First-principles data

Xe (space group Im3̄m), at 2 GPa; HSE06+D3; lattice constant a: 4.628 Å; density: 4.399 g/cm³; mean distance to the nearest neighbour: 4.008 Å; mean distance from the Xe site to its 8 nearest neighbours: 4.008 Å [expt.: Xe (fcc, Fm-3m) at ambient pressure: density = 3.78 g/cm³ (4 K)]
PdTlSe (space group C2/m); HSE (remark: doubtful: it includes the strain energy of another functional's geometry); formation energy: -0.46 eV per atom
In₅AsSb₄ (space group R3̄m); PET-MAD-S 1.6 (machine-learned potential); lowest optical phonon at the zone centre (negative if imaginary): 38.79 cm⁻¹
GaAl₄PAs₄ (space group R3m), +2.25% shear strain between [1-100] and [11-20]; SCAN+rVV10; computed smallest direct gap: 1.604 eV
NbSn₄S₆Se₄ (space group P3m1); optB88-vdW; computed band gap: 0.00 eV
Ge2S5 (space group C2/m); SCAN; formation energy: 0.04 eV per atom
α-SnS (space group Pnma), +0.8% biaxial strain in the (001) plane; LAK; mean electron effective mass: 0.29 electron masses [expt.: unstrained SnS (Pnma): electron mass = 0.45 m_e (density-of-states, approximate)]
Rb5CuBiSb (space group R3m); HSE; formation energy: -0.37 eV per atom
Sc₆HfZrO₂ (space group Cm); MACE-MPA-0 (machine-learned potential); formation energy: -1.23 eV per atom
NbNO₅ (space group P4/nmm); PET-MAD-S 1.6 (machine-learned potential); shear modulus (Hill average): 78.84 GPa; Young's modulus (Hill average): 199.3 GPa; elastic constant C11: 395.6 GPa; elastic constant C12: 85.54 GPa; elastic constant C13: 49.34 GPa; elastic constant C33: 192.9 GPa
Zr₂GeC MAX phase; AM05; density of states within about 0.2 eV of the Fermi level: 0.347 states/eV per atom
C₆H₆Cl₂N₂O (space group P1̄); r2SCAN+D3(BJ)-ATM; formation energy: -0.24 eV per atom
Sr2Pt3LiAs4 (space group P-4m2); PET-OMAD-S (machine-learned potential); formation energy: -0.82 eV per atom
TaIr (space group Pmma); r2SCAN+rVV10 (remark: doubtful: it includes the strain energy of another functional's geometry); formation energy: -0.63 eV per atom
NbIr2Co (space group Cmcm); HSE (remark: doubtful: it includes the strain energy of another functional's geometry); formation energy: -0.42 eV per atom
La₂InGaC₂O₂ (space group P3m1); SevenNet-0+D3(BJ) (machine-learned potential); shear modulus (Hill average): 38.63 GPa; Young's modulus (Hill average): 104.6 GPa; elastic constant C11: 181.0 GPa; elastic constant C12: 97.01 GPa; elastic constant C13: 90.88 GPa; elastic constant C33: 156.7 GPa